Relaxed structures from a DFT study of Sn(NMe2)4 adsorbed on bare Ti(0001)

They can include metastable forms and reference structures, such as a clean host or a free molecule. Learned potentials proposed many of the starting structures, and made any amorphous part.

A slab (C8H24N4SnTi64, net moment 12.5 μB), relaxed in r2SCAN+rVV10 with the first 32 atoms held:
101
Lattice="11.7103 0 0 -5.8552 10.1414 0 0 0 31" pbc="T T F"
Ti 0 1.69 5
Ti 2.928 1.69 5
Ti 5.855 1.69 5
Ti 8.783 1.69 5
Ti -1.464 4.226 5
Ti 1.464 4.226 5
Ti 4.391 4.226 5
Ti 7.319 4.226 5
Ti -2.928 6.761 5
Ti 0 6.761 5
Ti 2.928 6.761 5
Ti 5.855 6.761 5
Ti -4.391 9.296 5
Ti -1.464 9.296 5
Ti 1.464 9.296 5
Ti 4.391 9.296 5
Ti 1.464 0.845 7.313
Ti 4.391 0.845 7.313
Ti 7.319 0.845 7.313
Ti 10.246 0.845 7.313
Ti 0 3.381 7.313
Ti 2.928 3.381 7.313
Ti 5.855 3.381 7.313
Ti 8.783 3.381 7.313
Ti -1.464 5.916 7.313
Ti 1.464 5.916 7.313
Ti 4.391 5.916 7.313
Ti 7.319 5.916 7.313
Ti -2.928 8.451 7.313
Ti 0 8.451 7.313
Ti 2.928 8.451 7.313
Ti 5.855 8.451 7.313
Ti 5.752 1.677 9.617
Ti 8.842 1.854 9.693
Ti 4.254 4.208 9.742
Ti 7.356 4.227 9.687
Ti -2.906 6.862 9.697
Ti 1.549 9.133 9.668
Ti -4.438 9.347 9.749
Ti -0.002 1.686 9.754
Ti 1.467 4.147 9.777
Ti -1.602 4.34 9.8
Ti 5.915 6.648 9.782
Ti -0.027 6.712 9.763
Ti 3.028 6.803 9.77
Ti 4.313 9.287 9.769
Ti -1.359 9.352 9.787
Ti 2.944 1.588 9.878
Ti 7.316 0.797 11.573
Ti 5.896 3.352 11.76
Ti 10.136 0.786 11.919
Ti 4.431 5.824 11.944
Ti 1.583 5.895 11.862
Ti 5.847 8.389 11.864
Ti 0.099 8.505 11.933
Ti -0.208 3.483 11.958
Ti -2.903 8.727 11.959
Ti 1.345 0.955 12.143
Ti 7.535 5.834 12.065
Ti -1.438 6.065 12.093
Ti 2.877 3.158 12.16
Ti 2.94 8.392 12.186
Ti 4.552 0.968 12.274
Ti 8.665 3.289 12.263
H -2.891 7.088 12.784
H 7.016 4.2 12.942
H 1.14 2.713 12.958
H 4.615 2.855 12.968
N 2.897 0.027 13.441
N -1.441 4.277 13.441
C 2.912 1.424 13.549
C -2.65 4.982 13.471
H 2.202 7.833 14.144
Sn 7.445 0.948 14.167
H 3.772 8.796 14.283
H 8.688 5.222 14.474
H 2.873 1.808 14.576
H -2.968 8.368 14.569
H 0.029 3.394 14.692
C -2.979 9.448 14.735
C -0.894 3.967 14.785
C 2.88 8.447 14.847
H 5.774 3.407 14.851
H -1.626 3.378 15.344
H -0.681 4.898 15.318
H -3.886 9.708 15.287
H -2.096 9.721 15.32
N 2.222 9.533 15.477
H 3.241 7.692 15.556
N 7.328 2.304 15.727
C 6.328 3.339 15.789
H 0.447 8.435 15.938
H 6.776 4.329 15.98
C 1.215 9.074 16.414
H 5.601 3.156 16.599
H 8.789 1.364 16.893
H 0.707 9.929 16.865
C 8.048 2.16 16.968
H 8.562 3.098 17.236
H 1.669 8.485 17.222
H 7.379 1.921 17.811

A slab (C8H24N4SnTi64, net moment 6.2 μB), relaxed in r2SCAN+rVV10 with the first 32 atoms held:
101
Lattice="11.7103 0 0 -5.8552 10.1414 0 0 0 31" pbc="T T F"
Ti 0 1.69 5
Ti 2.928 1.69 5
Ti 5.855 1.69 5
Ti 8.783 1.69 5
Ti -1.464 4.226 5
Ti 1.464 4.226 5
Ti 4.391 4.226 5
Ti 7.319 4.226 5
Ti -2.928 6.761 5
Ti 0 6.761 5
Ti 2.928 6.761 5
Ti 5.855 6.761 5
Ti -4.391 9.296 5
Ti -1.464 9.296 5
Ti 1.464 9.296 5
Ti 4.391 9.296 5
Ti 1.464 0.845 7.313
Ti 4.391 0.845 7.313
Ti 7.319 0.845 7.313
Ti 10.246 0.845 7.313
Ti 0 3.381 7.313
Ti 2.928 3.381 7.313
Ti 5.855 3.381 7.313
Ti 8.783 3.381 7.313
Ti -1.464 5.916 7.313
Ti 1.464 5.916 7.313
Ti 4.391 5.916 7.313
Ti 7.319 5.916 7.313
Ti -2.928 8.451 7.313
Ti 0 8.451 7.313
Ti 2.928 8.451 7.313
Ti 5.855 8.451 7.313
Ti 2.849 6.858 9.641
Ti 5.913 1.644 9.728
Ti 0.014 1.689 9.697
Ti 4.345 4.078 9.669
Ti 1.554 4.197 9.749
Ti 5.992 6.801 9.687
Ti -1.419 9.299 9.721
Ti 2.883 1.721 9.784
Ti 8.724 1.748 9.775
Ti -1.399 4.244 9.773
Ti 7.273 4.279 9.796
Ti -2.909 6.643 9.803
Ti -0.077 6.787 9.798
Ti 4.388 9.19 9.773
Ti -4.43 9.343 9.757
Ti 1.543 9.326 9.787
Ti 4.388 5.903 11.597
Ti 10.268 0.826 11.808
Ti -2.902 8.449 11.821
Ti 4.36 0.883 11.885
Ti 0.054 3.354 11.902
Ti 5.805 3.377 11.889
Ti 1.504 5.875 11.853
Ti 1.45 0.853 11.954
Ti 8.799 3.501 11.997
Ti 5.835 8.388 12.016
Ti 0.091 8.553 12.029
Ti 7.286 0.782 12.058
Ti -1.471 5.876 12.079
Ti 2.94 8.357 12.14
Ti 2.95 3.401 12.189
Ti 7.242 5.938 12.154
N 8.702 5.107 13.581
N 1.556 9.264 13.596
H 8.439 1.006 13.821
H 7.864 3.15 13.895
H -1.886 6.926 13.876
H 0.269 7.579 13.942
H 2.083 3.764 14.127
Sn 4.454 6.078 14.188
H 3.766 3.017 14.297
C 7.928 0.212 14.431
C 8.325 3.993 14.464
C -2.311 6.064 14.452
C 0.773 8.409 14.496
H 5.286 8.953 14.7
C 2.958 3.546 14.849
H 7.134 0.681 15.03
H 9.185 3.609 15.03
H -1.507 5.583 15.028
H 0.015 8.98 15.049
H -3.009 6.552 15.142
H 2.871 10.002 15.094
H 7.528 4.294 15.155
H 1.428 7.881 15.199
H 6.805 8.37 15.415
H 2.525 2.816 15.545
N 3.455 4.704 15.496
C 5.714 8.459 15.587
N 5.06 7.203 15.841
H 1.507 5.498 15.85
C 2.453 5.269 16.379
H 5.583 9.154 16.431
H 2.826 6.192 16.825
H 6.716 6.405 16.92
C 5.62 6.541 16.998
H 5.167 5.558 17.132
H 2.202 4.568 17.188
H 5.444 7.13 17.91

A slab (C8H24N4SnTi64, net moment 15.4 μB), relaxed in r2SCAN+rVV10 with the first 32 atoms held:
101
Lattice="11.7103 0 0 -5.8552 10.1414 0 0 0 31" pbc="T T F"
Ti 0 1.69 5
Ti 2.928 1.69 5
Ti 5.855 1.69 5
Ti 8.783 1.69 5
Ti -1.464 4.226 5
Ti 1.464 4.226 5
Ti 4.391 4.226 5
Ti 7.319 4.226 5
Ti -2.928 6.761 5
Ti 0 6.761 5
Ti 2.928 6.761 5
Ti 5.855 6.761 5
Ti -4.391 9.296 5
Ti -1.464 9.296 5
Ti 1.464 9.296 5
Ti 4.391 9.296 5
Ti 1.464 0.845 7.313
Ti 4.391 0.845 7.313
Ti 7.319 0.845 7.313
Ti 10.246 0.845 7.313
Ti 0 3.381 7.313
Ti 2.928 3.381 7.313
Ti 5.855 3.381 7.313
Ti 8.783 3.381 7.313
Ti -1.464 5.916 7.313
Ti 1.464 5.916 7.313
Ti 4.391 5.916 7.313
Ti 7.319 5.916 7.313
Ti -2.928 8.451 7.313
Ti 0 8.451 7.313
Ti 2.928 8.451 7.313
Ti 5.855 8.451 7.313
Ti -1.572 9.393 9.604
Ti 1.639 9.38 9.633
Ti 5.855 1.57 9.726
Ti 7.336 4.24 9.691
Ti 1.413 4.256 9.743
Ti 4.326 4.269 9.711
Ti 0.028 6.622 9.684
Ti 4.451 9.183 9.741
Ti -4.456 9.3 9.735
Ti 3.002 1.671 9.786
Ti 8.674 1.731 9.781
Ti 0.029 1.773 9.755
Ti -1.566 4.243 9.82
Ti 5.978 6.694 9.771
Ti -2.827 6.812 9.754
Ti 2.938 6.806 9.766
Ti -0.004 8.495 11.504
Ti 10.216 0.764 11.786
Ti 2.849 3.375 11.843
Ti 1.454 0.802 11.905
Ti 5.792 3.323 11.865
Ti -2.859 8.544 11.906
Ti -0.088 3.476 11.984
Ti 4.526 5.938 12.015
Ti 1.672 6.014 12.049
Ti 5.893 8.269 12.033
Ti 2.864 8.515 12.038
Ti 4.476 0.793 12.118
Ti 8.762 3.298 12.096
Ti 7.596 5.794 12.124
Ti 7.165 0.746 12.156
Ti -1.342 6.038 12.182
H 7.137 4.083 12.863
H -2.902 7.025 12.943
H 6.147 6.569 12.994
N -1.363 4.17 13.425
N 5.777 1.883 13.544
C -2.567 4.876 13.484
N 3.174 6.664 13.458
C 4.136 7.749 13.601
H 3.643 1.597 13.85
H 3.595 8.751 13.84
H 7.918 1.631 13.872
Sn -0.18 8.457 13.986
C 4.596 1.816 14.416
C 6.946 1.828 14.424
H 0.174 3.247 14.547
H 8.765 5.073 14.493
H 1.842 5.426 14.537
H 4.785 7.634 14.474
C -0.766 3.789 14.716
C 2.642 6.161 14.724
H 4.395 2.793 14.872
H 7.123 2.797 14.905
H 4.702 1.048 15.193
H 6.846 1.048 15.189
H -1.441 3.132 15.272
H -0.552 4.686 15.309
H 3.427 5.646 15.29
H 2.228 6.973 15.331
H -2.525 8.589 15.857
N -0.453 8.887 16
H 1.587 9.045 16.466
C -1.708 8.436 16.568
H -1.703 7.369 16.852
C 0.651 8.701 16.916
H 0.793 7.652 17.231
H -1.94 9.011 17.476
H 0.485 9.288 17.831

A slab (C8H24N4SnTi64, net moment 10 μB), relaxed in r2SCAN+rVV10 with the first 32 atoms held:
101
Lattice="11.7103 0 0 -5.8552 10.1414 0 0 0 31" pbc="T T F"
Ti 0 1.69 5
Ti 2.928 1.69 5
Ti 5.855 1.69 5
Ti 8.783 1.69 5
Ti -1.464 4.226 5
Ti 1.464 4.226 5
Ti 4.391 4.226 5
Ti 7.319 4.226 5
Ti -2.928 6.761 5
Ti 0 6.761 5
Ti 2.928 6.761 5
Ti 5.855 6.761 5
Ti -4.391 9.296 5
Ti -1.464 9.296 5
Ti 1.464 9.296 5
Ti 4.391 9.296 5
Ti 1.464 0.845 7.313
Ti 4.391 0.845 7.313
Ti 7.319 0.845 7.313
Ti 10.246 0.845 7.313
Ti 0 3.381 7.313
Ti 2.928 3.381 7.313
Ti 5.855 3.381 7.313
Ti 8.783 3.381 7.313
Ti -1.464 5.916 7.313
Ti 1.464 5.916 7.313
Ti 4.391 5.916 7.313
Ti 7.319 5.916 7.313
Ti -2.928 8.451 7.313
Ti 0 8.451 7.313
Ti 2.928 8.451 7.313
Ti 5.855 8.451 7.313
Ti 5.692 6.805 9.614
Ti 2.947 1.661 9.705
Ti 7.362 4.06 9.653
Ti 1.429 4.21 9.661
Ti -2.838 6.866 9.658
Ti 4.334 9.229 9.719
Ti 1.526 9.313 9.692
Ti 0.071 1.642 9.768
Ti 5.758 1.687 9.779
Ti 8.84 1.768 9.757
Ti -1.498 4.295 9.811
Ti 4.511 4.324 9.777
Ti -0.012 6.7 9.758
Ti -4.389 9.281 9.77
Ti -1.51 9.391 9.799
Ti 2.82 6.651 9.888
Ti 7.238 5.893 11.511
Ti 10.266 0.768 11.813
Ti 2.976 3.414 11.794
Ti 0.028 8.473 11.787
Ti 7.315 0.885 11.858
Ti 5.921 8.429 11.858
Ti 1.604 0.828 12.031
Ti -0.016 3.332 12.025
Ti 5.942 3.407 12.005
Ti 1.298 5.687 12.036
Ti 2.843 8.362 12.046
Ti 4.353 0.917 12.099
Ti 8.852 3.46 12.083
Ti -1.629 5.968 12.106
Ti -2.925 8.415 12.118
Ti 4.44 6.047 12.202
H 1.623 3.987 12.944
N -1.376 4.047 13.482
N -2.895 10.083 13.582
C -0.384 5.095 13.654
H 5.119 0.069 13.829
N 3.578 7.294 13.759
H 0.851 0.32 13.924
H -0.902 6.105 13.918
Sn 7.353 6.194 13.986
H 2.279 5.638 14.069
H 4.98 8.862 14.092
C 4.159 0.089 14.42
C 1.819 0.182 14.476
H 8.93 2.849 14.523
H 0.229 4.934 14.545
C 2.652 6.531 14.598
C -1.945 3.539 14.732
C 4.306 8.2 14.656
H 1.802 7.135 14.948
H 4.135 1.018 15.005
H 1.97 1.08 15.089
H -1.571 9.378 15.096
H -4.229 9.457 15.121
H 3.618 8.862 15.203
H -1.193 2.972 15.293
H -2.328 4.358 15.353
H 4.914 7.651 15.39
H 3.163 6.119 15.482
N 7.357 6.568 16.02
H -2.477 7.498 15.972
H 5.621 5.439 16.355
C -3.111 6.935 16.662
C 6.543 5.724 16.868
H -2.527 6.066 17.013
H 7.055 4.795 17.174
H -3.301 7.567 17.542
H 6.265 6.257 17.788

A slab (C8H24N4SnTi64, net moment 7 μB), relaxed in r2SCAN+rVV10 with the first 32 atoms held:
101
Lattice="11.7103 0 0 -5.8552 10.1414 0 0 0 31" pbc="T T F"
Ti 0 1.69 5
Ti 2.928 1.69 5
Ti 5.855 1.69 5
Ti 8.783 1.69 5
Ti -1.464 4.226 5
Ti 1.464 4.226 5
Ti 4.391 4.226 5
Ti 7.319 4.226 5
Ti -2.928 6.761 5
Ti 0 6.761 5
Ti 2.928 6.761 5
Ti 5.855 6.761 5
Ti -4.391 9.296 5
Ti -1.464 9.296 5
Ti 1.464 9.296 5
Ti 4.391 9.296 5
Ti 1.464 0.845 7.313
Ti 4.391 0.845 7.313
Ti 7.319 0.845 7.313
Ti 10.246 0.845 7.313
Ti 0 3.381 7.313
Ti 2.928 3.381 7.313
Ti 5.855 3.381 7.313
Ti 8.783 3.381 7.313
Ti -1.464 5.916 7.313
Ti 1.464 5.916 7.313
Ti 4.391 5.916 7.313
Ti 7.319 5.916 7.313
Ti -2.928 8.451 7.313
Ti 0 8.451 7.313
Ti 2.928 8.451 7.313
Ti 5.855 8.451 7.313
Ti 1.579 4.25 9.632
Ti 0.004 1.574 9.665
Ti 5.905 1.739 9.73
Ti 7.277 4.142 9.745
Ti -1.595 4.346 9.696
Ti -0.026 6.689 9.749
Ti -1.516 9.259 9.73
Ti 8.882 1.724 9.761
Ti 2.849 1.753 9.751
Ti 4.416 4.175 9.801
Ti 2.964 6.733 9.765
Ti -2.862 6.829 9.768
Ti 5.799 6.778 9.752
Ti -4.367 9.283 9.766
Ti 1.445 9.277 9.76
Ti 4.392 9.315 9.792
Ti -0.004 3.384 11.593
Ti 4.386 0.874 11.767
Ti 7.363 5.885 11.814
Ti 7.38 0.863 11.897
Ti 1.406 5.858 11.89
Ti -0.045 8.415 11.897
Ti 2.939 8.405 11.913
Ti 10.302 0.921 12.016
Ti 8.823 3.393 11.998
Ti 1.476 0.866 12.075
Ti 2.865 3.425 12.131
Ti 5.809 3.45 12.095
Ti 4.449 5.811 12.075
Ti -1.472 5.95 12.142
Ti 5.925 8.422 12.051
Ti -3.059 8.485 12.066
N 4.337 4.179 13.624
N -4.435 9.369 13.57
H 5.094 9.265 13.73
H 5.564 2.402 13.873
H 3.526 6.161 13.953
H -2.354 8.888 13.972
H -0.762 6.645 14.093
Sn -0.026 3.413 14.174
H -2.292 5.655 14.346
C 6.039 9.329 14.364
C 5.105 3.246 14.461
C 3.96 5.288 14.51
C -3.342 9.022 14.489
H 0.048 0.121 14.935
C -1.385 6.036 14.857
H 5.906 3.758 15.011
H -3.564 8.1 15.039
H 6.018 8.458 15.035
H 4.817 5.649 15.094
H 4.458 2.719 15.169
H 3.149 4.994 15.187
H -3.142 9.832 15.194
H 2.4 1.944 15.353
N -0.665 4.993 15.481
H -1.718 6.806 15.566
N 0.381 2.166 15.82
H 1.067 6.193 15.832
C 1.745 1.969 16.233
C 0.362 5.518 16.355
H 10.155 2.317 16.604
H 1.865 1.013 16.771
H 0.939 4.7 16.792
C -0.528 2.17 16.944
H 2.129 2.752 16.916
H -0.078 6.097 17.181
H -0.481 1.206 17.476
H -0.312 2.957 17.686

A slab (C8H24N4SnTi64, net moment 10.5 μB), relaxed in r2SCAN+rVV10 with the first 32 atoms held:
101
Lattice="11.7103 0 0 -5.8552 10.1414 0 0 0 31" pbc="T T F"
Ti 0 1.69 5
Ti 2.928 1.69 5
Ti 5.855 1.69 5
Ti 8.783 1.69 5
Ti -1.464 4.226 5
Ti 1.464 4.226 5
Ti 4.391 4.226 5
Ti 7.319 4.226 5
Ti -2.928 6.761 5
Ti 0 6.761 5
Ti 2.928 6.761 5
Ti 5.855 6.761 5
Ti -4.391 9.296 5
Ti -1.464 9.296 5
Ti 1.464 9.296 5
Ti 4.391 9.296 5
Ti 1.464 0.845 7.313
Ti 4.391 0.845 7.313
Ti 7.319 0.845 7.313
Ti 10.246 0.845 7.313
Ti 0 3.381 7.313
Ti 2.928 3.381 7.313
Ti 5.855 3.381 7.313
Ti 8.783 3.381 7.313
Ti -1.464 5.916 7.313
Ti 1.464 5.916 7.313
Ti 4.391 5.916 7.313
Ti 7.319 5.916 7.313
Ti -2.928 8.451 7.313
Ti 0 8.451 7.313
Ti 2.928 8.451 7.313
Ti 5.855 8.451 7.313
Ti 1.488 4.223 9.622
Ti 5.742 1.667 9.74
Ti 8.821 1.735 9.705
Ti 4.361 4.235 9.705
Ti -1.524 4.279 9.746
Ti -0.034 6.71 9.74
Ti 5.841 6.726 9.686
Ti -1.425 9.312 9.716
Ti 1.524 9.262 9.734
Ti 4.403 9.324 9.726
Ti 0.039 1.609 9.812
Ti 7.312 4.155 9.766
Ti -2.861 6.777 9.789
Ti 2.99 6.79 9.759
Ti 2.872 1.587 9.893
Ti -4.354 9.26 9.851
Ti 0.028 3.406 11.809
Ti 1.503 5.897 11.84
Ti 7.303 0.93 11.881
Ti 5.776 3.344 11.889
Ti 2.874 3.387 11.884
Ti 7.323 5.94 11.89
Ti 0.051 8.422 11.863
Ti 10.134 0.875 12.038
Ti 8.82 3.382 11.992
Ti 4.451 5.854 11.985
Ti 5.812 8.34 11.988
Ti -2.801 8.499 12.018
Ti 3.009 8.487 11.975
Ti 4.373 0.758 12.078
Ti -1.424 5.891 12.104
Ti 1.298 0.711 12.266
H 8.692 1.743 13.045
H 5.927 6.692 13.042
C 4.355 9.254 13.349
N 5.553 9.992 13.479
N -2.911 10.06 13.597
H 4.012 1.813 13.801
H -3.473 7.993 13.945
Sn 1.296 4.186 14.191
H -1.947 5.297 14.199
H 3.888 8.98 14.309
C 3.67 0.916 14.399
C -3.033 8.881 14.469
H -0.653 6.53 14.568
C -0.032 0.257 14.87
H 4.547 0.477 14.895
H 0.881 0.856 14.931
H 4.033 5.385 14.924
H -2.063 8.587 14.886
C -1.212 5.683 14.989
H 3.038 1.411 15.142
H 10.854 0.872 15.235
H -3.732 9.06 15.29
H -1.792 3.117 15.359
N -0.339 4.675 15.489
H 5.918 9.517 15.512
N 2.748 3.904 15.676
H -1.878 6.068 15.776
C 3.694 4.985 15.884
C -1.113 3.605 16.085
H 4.58 4.615 16.419
H -0.46 2.839 16.504
H 3.279 5.823 16.472
H 1.671 2.489 16.797
C 2.273 3.392 16.945
H -1.738 3.995 16.901
H 1.659 4.11 17.513
H 3.126 3.113 17.58

A slab (C8H24N4SnTi64, net moment 7.8 μB), relaxed in r2SCAN+rVV10 with the first 32 atoms held:
101
Lattice="11.7103 0 0 -5.8552 10.1414 0 0 0 31" pbc="T T F"
Ti 0 1.69 5
Ti 2.928 1.69 5
Ti 5.855 1.69 5
Ti 8.783 1.69 5
Ti -1.464 4.226 5
Ti 1.464 4.226 5
Ti 4.391 4.226 5
Ti 7.319 4.226 5
Ti -2.928 6.761 5
Ti 0 6.761 5
Ti 2.928 6.761 5
Ti 5.855 6.761 5
Ti -4.391 9.296 5
Ti -1.464 9.296 5
Ti 1.464 9.296 5
Ti 4.391 9.296 5
Ti 1.464 0.845 7.313
Ti 4.391 0.845 7.313
Ti 7.319 0.845 7.313
Ti 10.246 0.845 7.313
Ti 0 3.381 7.313
Ti 2.928 3.381 7.313
Ti 5.855 3.381 7.313
Ti 8.783 3.381 7.313
Ti -1.464 5.916 7.313
Ti 1.464 5.916 7.313
Ti 4.391 5.916 7.313
Ti 7.319 5.916 7.313
Ti -2.928 8.451 7.313
Ti 0 8.451 7.313
Ti 2.928 8.451 7.313
Ti 5.855 8.451 7.313
Ti 8.878 1.691 9.667
Ti -1.407 4.209 9.735
Ti 4.464 4.228 9.722
Ti 1.378 4.298 9.71
Ti -2.964 6.589 9.653
Ti 2.965 6.747 9.721
Ti 5.925 6.779 9.736
Ti 1.495 9.148 9.734
Ti -4.512 9.391 9.653
Ti -1.32 9.406 9.685
Ti 2.925 1.581 9.796
Ti 0.096 1.749 9.756
Ti 5.793 1.755 9.815
Ti 7.24 4.187 9.788
Ti -0.119 6.837 9.831
Ti 4.31 9.284 9.817
Ti -2.91 8.429 11.552
Ti 7.415 0.805 11.714
Ti 2.868 3.439 11.727
Ti 8.739 3.394 11.856
Ti 4.4 5.933 11.886
Ti 1.454 6.018 11.947
Ti 5.903 8.405 11.93
Ti 10.364 0.919 11.999
Ti -0.026 3.312 12.037
Ti -1.569 5.895 11.964
Ti 7.301 5.909 12.044
Ti 1.464 0.755 12.125
Ti 2.871 8.359 12.055
Ti -0.066 8.564 12.093
Ti 4.377 0.874 12.201
Ti 5.793 3.371 12.165
N 1.301 7.633 13.532
N 0.056 1.64 13.585
H 0.358 5.695 13.712
N 5.116 2.182 13.805
H 1.009 3.556 13.856
H 2.555 9.333 13.931
H 4.658 10.055 13.874
Sn -3.206 8.568 14.04
H 6.999 1.234 14.127
H 3.328 3.298 14.131
C 0.8 6.521 14.341
C 0.458 2.765 14.435
C 10.999 0.741 14.456
C 2.079 8.469 14.457
C 6.134 1.604 14.69
C 4.084 2.734 14.69
H -0.403 3.22 14.944
H 10.22 1.278 15.015
H 1.589 6.074 14.962
H -0.043 6.832 14.97
H 2.852 7.889 14.979
H -0.045 0.211 15.149
H 1.195 2.449 15.181
H 1.426 8.954 15.193
H 5.727 0.761 15.272
H 3.57 1.938 15.254
H 6.515 2.354 15.4
H 4.519 3.438 15.416
H 6.145 7.705 15.727
N -3.82 8.839 16.007
C 6.897 7.902 16.497
H -2.056 9.799 16.612
H 7.323 6.931 16.801
C -2.797 9.095 17
H -2.263 8.185 17.325
H 6.385 8.321 17.375
H -3.245 9.543 17.898

A slab (C8H24N4SnTi64, net moment 9.2 μB), relaxed in rev-vdW-DF2 with the first 32 atoms held:
101
Lattice="11.6682 0 0 -5.8341 10.1049 0 0 0 30.8884" pbc="T T F"
Ti 0 1.684 4.982
Ti 2.917 1.684 4.982
Ti 5.834 1.684 4.982
Ti 8.751 1.684 4.982
Ti -1.459 4.211 4.982
Ti 1.459 4.211 4.982
Ti 4.375 4.211 4.982
Ti 7.293 4.211 4.982
Ti -2.917 6.737 4.982
Ti 0 6.737 4.982
Ti 2.917 6.737 4.982
Ti 5.834 6.737 4.982
Ti -4.375 9.262 4.982
Ti -1.459 9.262 4.982
Ti 1.459 9.262 4.982
Ti 4.375 9.262 4.982
Ti 1.459 0.842 7.287
Ti 4.375 0.842 7.287
Ti 7.293 0.842 7.287
Ti 10.209 0.842 7.287
Ti 0 3.369 7.287
Ti 2.918 3.369 7.287
Ti 5.834 3.369 7.287
Ti 8.751 3.369 7.287
Ti -1.459 5.895 7.287
Ti 1.459 5.895 7.287
Ti 4.375 5.895 7.287
Ti 7.293 5.895 7.287
Ti -2.917 8.421 7.287
Ti 0 8.421 7.287
Ti 2.918 8.421 7.287
Ti 5.834 8.421 7.287
Ti -1.581 9.381 9.522
Ti 7.319 4.209 9.629
Ti 4.312 4.25 9.64
Ti 0.055 6.61 9.621
Ti 4.428 9.154 9.639
Ti -4.455 9.263 9.637
Ti 1.623 9.352 9.551
Ti 5.837 1.571 9.678
Ti 2.967 1.683 9.701
Ti 8.67 1.701 9.743
Ti 0.001 1.776 9.683
Ti 1.417 4.248 9.661
Ti 5.981 6.651 9.706
Ti -2.802 6.795 9.691
Ti 2.941 6.77 9.69
Ti -1.552 4.252 9.77
Ti -0.023 8.495 11.426
Ti 10.218 0.723 11.732
Ti 1.438 0.79 11.798
Ti 5.78 3.313 11.786
Ti 2.86 3.37 11.757
Ti -2.857 8.521 11.793
Ti -0.046 3.453 11.917
Ti 5.861 8.249 11.909
Ti 2.832 8.479 11.918
Ti 8.764 3.264 12.012
Ti 4.501 5.9 11.957
Ti 1.694 5.973 11.984
Ti 4.423 0.821 12.062
Ti 7.121 0.752 12.081
Ti 7.58 5.745 12.053
Ti -1.313 6.019 12.128
H 7.138 4.028 12.811
H 6.128 6.558 12.918
H -2.873 7 12.858
N -1.339 4.139 13.374
C -2.542 4.849 13.422
N 3.171 6.69 13.398
N 5.75 1.887 13.487
C 4.128 7.783 13.487
H 3.585 8.816 13.681
H 3.583 1.654 13.75
H 7.881 1.563 13.852
Sn -0.319 8.421 13.923
C 4.543 1.87 14.334
C 6.903 1.793 14.393
H 8.724 5.037 14.433
H 4.794 7.718 14.364
H 0.203 3.215 14.508
H 1.841 5.476 14.524
C -0.746 3.757 14.674
C 2.638 6.229 14.686
H 4.35 2.869 14.764
H 7.103 2.763 14.881
H 4.609 1.111 15.137
H 6.765 1.011 15.163
H -1.429 3.092 15.228
H -0.54 4.662 15.273
H 3.434 5.741 15.277
H 2.215 7.07 15.263
H -2.845 8.649 15.565
N -0.776 8.847 15.932
C -2.105 8.43 16.352
H -2.174 7.345 16.593
H 1.221 8.899 16.604
C 0.226 8.566 16.941
H 0.303 7.487 17.21
H -2.405 8.985 17.264
H -0.011 9.112 17.875

A slab (C8H24N4SnTi64, net moment 2 μB), relaxed in vdW-DF2 with the first 32 atoms held:
101
Lattice="11.8977 0 0 -5.9488 10.3037 0 0 0 31.496" pbc="T T F"
Ti 0 1.717 5.08
Ti 2.975 1.717 5.08
Ti 5.949 1.717 5.08
Ti 8.924 1.717 5.08
Ti -1.487 4.294 5.08
Ti 1.487 4.294 5.08
Ti 4.461 4.294 5.08
Ti 7.436 4.294 5.08
Ti -2.975 6.869 5.08
Ti 0 6.869 5.08
Ti 2.975 6.869 5.08
Ti 5.949 6.869 5.08
Ti -4.461 9.445 5.08
Ti -1.487 9.445 5.08
Ti 1.487 9.445 5.08
Ti 4.461 9.445 5.08
Ti 1.487 0.859 7.43
Ti 4.461 0.859 7.43
Ti 7.436 0.859 7.43
Ti 10.41 0.859 7.43
Ti 0 3.435 7.43
Ti 2.975 3.435 7.43
Ti 5.949 3.435 7.43
Ti 8.924 3.435 7.43
Ti -1.487 6.011 7.43
Ti 1.487 6.011 7.43
Ti 4.461 6.011 7.43
Ti 7.436 6.011 7.43
Ti -2.975 8.586 7.43
Ti 0 8.586 7.43
Ti 2.975 8.586 7.43
Ti 5.949 8.586 7.43
Ti 0.049 1.837 9.849
Ti 4.438 4.31 9.806
Ti 7.434 4.279 9.829
Ti -2.939 6.868 9.841
Ti 4.513 9.374 9.797
Ti -4.553 9.469 9.812
Ti -1.491 9.513 9.77
Ti 1.582 9.5 9.773
Ti 3.042 1.626 9.898
Ti 5.942 1.641 9.887
Ti 8.856 1.692 9.918
Ti 1.43 4.378 9.856
Ti 0.03 6.826 9.868
Ti 6.081 6.779 9.901
Ti 3.022 6.883 9.883
Ti -1.556 4.322 9.95
Ti 10.475 0.771 11.933
Ti 2.912 3.414 11.913
Ti 0.012 8.656 11.912
Ti 1.449 0.8 12.034
Ti -2.947 8.678 11.953
Ti 5.842 3.366 12.074
Ti -0.049 3.517 12.142
Ti 5.949 8.41 12.13
Ti 2.976 8.679 12.086
Ti 8.923 3.328 12.205
Ti 4.555 5.938 12.19
Ti 1.711 6.136 12.222
Ti 7.269 0.789 12.274
Ti 7.676 5.828 12.305
Ti -1.392 6.149 12.323
Ti 4.52 0.792 12.355
H 7.249 4.093 13.049
H -3.019 7.149 13.01
H 6.201 6.677 13.143
N -1.358 4.212 13.64
C -2.565 4.932 13.663
N 3.246 6.798 13.677
N 5.879 1.889 13.833
C 4.123 8.002 13.799
H 3.498 8.896 14.121
H 8.012 1.618 14.176
H 3.738 1.722 14.201
Sn -0.77 8.467 14.429
H 4.88 7.899 14.582
C 7.064 1.804 14.732
C 4.691 1.923 14.741
H 8.911 5.106 14.66
H 0.143 3.303 14.867
H 2.002 5.519 14.856
C -0.792 3.858 14.986
C 2.727 6.332 14.995
H 4.56 2.922 15.175
H -3.791 8.949 15.249
H 7.228 2.752 15.258
H 6.959 0.992 15.464
H 4.772 1.184 15.548
H -1.499 3.229 15.537
H 2.234 7.149 15.533
H -0.596 4.771 15.558
H 3.549 5.94 15.607
H -3.822 7.305 15.917
C -3.444 8.332 16.083
N -1.985 8.399 16.202
H -3.917 8.709 17.003
H -1.76 6.531 17.256
C -1.491 7.602 17.33
H -0.402 7.671 17.398
H -1.912 7.973 18.275
